Computed values

With LAK on r2SCAN geometries, we obtain for an O atom (bonded to 2 In and 1 Ga; 2.98 Å from the defect) at interstitial H (charge +1; as a hydroxyl; nearest metals In at 2.6 Å, In at 2.7 Å, Ga at 3.0 Å, Ga at 3.1 Å and Zn at 3.1 Å) in InGaZnO4 in a low-density amorphous state at 5.24 g/cm³ (remark: such values missed their lab check; a learned potential made the glass) a NQCC C_Q for ¹⁷O of 4.52 MHz.
Calculations on an O atom (bonded to 2 Ga and 1 Zn; 2.55 Å from the defect) at an O vacancy holding two H (charge +2; as one H on metal and a hydroxyl; the missing O was bonded to 2 In and 1 Ga; nearest metals In at 2.1 Å, In at 2.4 Å, Ga at 2.4 Å, Ga at 3.2 Å and Zn at 3.5 Å) in amorphous In-Ga-Zn oxide (In:Ga:Zn = 3:1:2) with HSE06 on r2SCAN geometries (remark: such values missed their lab check; a learned potential made the glass) yield a NQCC C_Q for ¹⁷O of 5.32 MHz.
Calculations on an O atom (bonded to 2 In, 1 Ga and 1 Zn; 2.73 Å from the defect) at an O vacancy holding two H (charge +2; as one H on metal and a hydroxyl; the missing O was bonded to 3 In and 1 Zn; nearest metals In at 2.0 Å, Zn at 2.1 Å, In at 2.3 Å, In at 2.7 Å and Ga at 3.1 Å) in amorphous In-Ga-Zn oxide (In:Ga:Zn = 4:2:3) with r2SCAN (remark: such values missed their lab check; a learned potential made the glass; the sign means little, as η is near 1) yield a NQCC C_Q for ¹⁷O of -1.94 MHz and an EFG asymmetry parameter η of 0.98.